First-principles data

At the DFT-r2SCAN level, hexagonal Re$_{6}$CoGe in #187 shows a density of 18.55 g/cm³, an energy above competing phases of 159 meV/atom, a cohesive energy of 6.60 eV/atom and a states at Fermi level of 0.55 per eV per atom. According to DFT-r2SCAN, hexagonal YbMgGa in #189 has a density of 6.46 g/cm³, an energy above competing phases of -48 meV/atom, a cohesive energy of 2.65 eV/atom and a states at Fermi level of 1.09 per eV per atom. According to r2SCAN+rVV10, trigonal MgHf$_{2}$N$_{3}$ in #164 has a density of 10.43 g/cm³, an energy above competing phases of 37 meV/atom, a cohesive energy of 6.74 eV/atom and a states at Fermi level of 0.15 per eV per atom. At the r2SCAN+rVV10 level, monoclinic CsZnAuCl$_{4}$ in #5 shows a density of 4.13 g/cm³, an energy above competing phases of 79 meV/atom and a cohesive energy of 3.01 eV/atom. At the DFT-PBEsol level, Hf4AsSe3 in P-6m2 shows a density of 11.27 g/cm³ and a states at Fermi level of 0.35 per eV per atom. According to LAK, CaMg2SbN in P4/mmm has a density of 3.97 g/cm³. At the DFT-r2SCAN level, tetragonal Ni$_{4}$P in #114 shows a density of 8.15 g/cm³, an energy above competing phases of 79 meV/atom, a cohesive energy of 4.67 eV/atom and a states at Fermi level of 0.84 per eV per atom. When Ni4P (amorphous) is measured, the density is 8.13 g/cm³. According to DFT-r2SCAN, Li2GeTeO6 in R3 has a density of 4.96 g/cm³, an energy above competing phases of -19 meV/atom and a cohesive energy of 4.38 eV/atom.